Within GGA-PBEsol, monoclinic Al3Ga2BAs6 (#8) is found to have an E_form of -0.22 eV per atom.
hexagonal PbRbGeO3F (#187) was studied in AM05 (remark: doubtful: it includes the strain energy of another functional's geometry), where its E_form equals -1.53 eV per atom.
monoclinic SnAg2SbBi2 (#8) was studied in BEEF-vdW, where its E_form equals 0.09 eV per atom.
FePt2Mn6 (C2/m) was studied in r²SCAN (remark: not the ground state), where its E_form equals -0.18 eV per atom.
Within r²SCAN, monoclinic NbSn2Te4 (#12) is found to have an E_form of -0.21 eV per atom.
Within MACE-MPA-0 (machine-learned potential), monoclinic Pd4CoFe3 (#12) is found to have an E_form of -0.04 eV per atom.
Within SevenNet-0 (machine-learned potential), orthorhombic HfSiC2 (#25) (remark: doubtful: it includes the strain energy of another functional's geometry) is found to have an E_form of 0.54 eV per atom.
BaMgAu2As2 (P-3m1) was studied in GGA-PBEsol, where its E_form equals -0.66 eV per atom.
Within GGA-PBEsol, orthorhombic GeSiC (#46) is found to have an E_form of 0.48 eV per atom.
orthorhombic Sn7Co2La3 (#65) was studied in r²SCAN (remark: doubtful: it includes the strain energy of another functional's geometry), where its E_form equals -0.56 eV per atom.
orthorhombic Sc5AsSe4 (#71) was studied in GGA-PBEsol, where its E_form equals -1.65 eV per atom.
Within GGA-PBEsol, tetragonal ordered Sn0.5Si0.5As (#122) is found to have an E_form of 0.10 eV per atom.
Within PET-OMAD-S (machine-learned potential), rhombohedral Ga5InBSb7 (#160) is found to have an E_form of 0.04 eV per atom.
Within GGA-PBEsol, tetragonal CsBH2F2 (#115) (Pmm2 ordering, 67% unlike pairs) is found to have an E_form of -1.66 eV per atom.
Within TM, triclinic C18H12F4 (#2) (remark: doubtful: it includes the strain energy of another functional's geometry) is found to have an E_form of -0.24 eV per atom.
NaSnF2I (P21/m) was studied in PET-MAD-S 1.6 (machine-learned potential), where its E_form equals -2.12 eV per atom.
hexagonal PbAt2 (#186) was studied in r²SCAN+rVV10, where its E_form equals -0.84 eV per atom.
C11H17NO3 (P1) was studied in r²SCAN+D3(BJ), where its E_form equals -0.28 eV per atom.
orthorhombic AlMn3B4 (#47) was studied in GGA-PBEsol, where its E_form equals -0.46 eV per atom.
Within SCAN, H4Pb2CuO4Br2 (P4mm) (remark: doubtful: it includes the strain energy of another functional's geometry) is found to have an E_form of -1.14 eV per atom.
trigonal In2CuNi2 (#156) was studied in GGA-PBEsol, where its E_form equals -0.06 eV per atom.
Within r²SCAN, monoclinic IrCoGe2 (#4) is found to have an E_form of -0.10 eV per atom.
Cr4NiGaC2 (P-6m2) was studied in SevenNet-0 (machine-learned potential), where its E_form equals -0.13 eV per atom.
Within r²SCAN, orthorhombic W3SeS (#63) (remark: doubtful: it includes the strain energy of another functional's geometry) is found to have an E_form of 0.08 eV per atom.
Within HSE06+D3(BJ), trigonal Re2NbS3Se3 (#156) (remark: doubtful: it includes the strain energy of another functional's geometry) is found to have an E_form of -0.54 eV per atom.
AuAgCl6 (P312) was studied in r²SCAN, where its E_form equals -0.32 eV per atom.
Within rev-vdW-DF2, monoclinic W8Ta2Al (#12) (remark: doubtful: it includes the strain energy of another functional's geometry) is found to have an E_form of 0.00 eV per atom.
MnAs2Se2 (P-3m1) was studied in rev-vdW-DF2, where its E_form equals -0.08 eV per atom.
Within r²SCAN, monoclinic Cu2AgAsTe3S (#8) is found to have an E_form of -0.09 eV per atom.
monoclinic HgAg2GeTe2S2 (#5) was studied in GGA-PBEsol, where its E_form equals -0.11 eV per atom.
Within PET-OMat-S (machine-learned potential), tetragonal NiPd2Mn2Co3 (#115) is found to have an E_form of 0.02 eV per atom.
tetragonal Pt6NiFe (#139) was studied in GGA-PBEsol, where its E_form equals -0.12 eV per atom.